DFT results

compound	system	method	height of the silver atom over the uppermost atoms of the pristine surface [Å]	displacement Δr of Ag from its nominal lattice site [Å]	nearest-neighbor Ag–Si distance [Å]	Bader net atomic charge Q(Ag) [e]	maximum host-atom displacement Δr_max [Å]
one Ag atom replacing one Sc atom 4.8 Å under the Sc-terminated (010) face of ScSi	c shortest, b longest axis (c < a < b)	rev-vdW-DF2	-4.58	0.25	2.58	-0.27	0.08